First-principles data

orthorhombic As4S4TeSe (Imm2, #44) by r2SCAN+D3(BJ) (remark: doubtful) -> hole mass (harmonic mean over directions) 2.377 m_e
La2Br5Cl (Pm) by GGA-PBE (remark: doubtful) -> hole mass (harmonic mean over directions) 0.892 m_e
trigonal TiAsCl (P3m1, #156) by GGA-PBEsol -> hole mass (harmonic mean over directions) 1.534 m_e
monoclinic GaAl3As2Sb2 (Pm, #6) by PBE+D3 -> hole mass (harmonic mean over directions) 0.140 m_e, shear modulus (Hill average) 34.99 GPa, Young's modulus (Hill average) 87.50 GPa, Poisson's ratio (Hill average) 0.250, Vickers hardness (empirical estimate) 5.283 GPa, longitudinal speed of sound in a polycrystal 4.958 km/s
rhombohedral indium monoselenide (R3m, #160), isolated sheet, 3-layer by LDA -> hole mass (harmonic mean over directions) 1.442 m_e
tetragonal CdPb3O4 (P4mm, #99), isolated sheet, 1 layer thick by rev-vdW-DF2 -> hole mass (harmonic mean over directions) 0.656 m_e
CaCdZn2Br8 (P-1) by PBE+D3(BJ) (remark: doubtful) -> hole mass (harmonic mean over directions) 2.012 m_e
tetragonal Pb4SnS4Se (I4mm, #107) by vdW-DF -> hole mass (harmonic mean over directions) 0.215 m_e